Simulation summary

Crystal, Method, C-P bond length in the transition state (breaking bond) [Å], "Imaginary frequency of the transition state (magnitude, rigid slab) [cm⁻¹]", Transition-state net Bader charge of the adsorbate [e], "ZPE correction to Ea,fwd [eV]"
PCH3(ads) → CH3(ads) + P(ads) on the Cu(111) surface, rev-vdW-DF2, 2.57, 189, -0.29, -0.06